Task: estimate the r²SCAN result for In₂Te in No. 63.
Answer: density of states within about 0.2 eV of the Fermi level 0.350 states/eV per atom